formula & symmetry & case & functional & remark & result \\
\hline
Ba$_{2}$SrFeSn$_{2}$O$_{9}$ & P3m1 & - & DFT-HSE06 & - & computed band gap E$_{g}$ 0.0 eV \\
Ca$_{2}$PdH$_{4}$ & I4/mmm & neutral Ca vacancy defect (VCa), 35 atoms per supercell, pure elements as reference & DFT-HSE06 & doubtful: it includes the strain energy of another functional's geometry & defect formation enthalpy ΔH$_{f}$ 6.1 eV \\
La$_{4}$Pd$_{2}$Ag$_{5}$(001) surface & P2/m & film thickness 8.9 Å & vdW-DF-cx & doubtful: it includes the strain energy of another functional's geometry & surface energy γ 1.4 J/m^2 \\
Ta$_{3}$NbC$_{2}$N$_{2}$(11$\bar{2}$0) surface & P$\bar{6}$m2 & film thickness 7.4 Å & r2SCAN+SOC & - & work function φ 4.4 eV \\
CaYSeS(11$\bar{2}$0) surface & R3m & film thickness 5.9 Å & DFT-PBEsol & - & D(E) averaged from about 0.2 eV below to about 0.2 eV above E$_{F}$ 0.491 states/eV per atom \\
HfTa$_{2}$N(100) surface & P4/nmm & film thickness 9.8 Å & DFT-r2SCAN & - & computed band gap E$_{g}$ 0.0 eV \\
W$_{2}$TiMoS$_{8}$ & Pmm2 & - & DFT (LDA) & - & D(E) averaged from about 0.4 eV below to about 0.4 eV above E$_{F}$ 0.295 states/eV per atom \\
Hf$_{4}$Se & - & (100)-oriented film, approx. thickness 8 Å, Zr instead of the outermost Hf & DFT-PBEsol & - & mean nearest-neighbor separation 2.917 Å; vertical distance between the top and bottom atoms 6.107 Å; nearest-neighbor distance between a substituted site and the rest of the film 2.947 Å \\